Nb12CdSb3 [Fm-3, No. 202] by revTPSS -> V/N 18.2 Å³/atom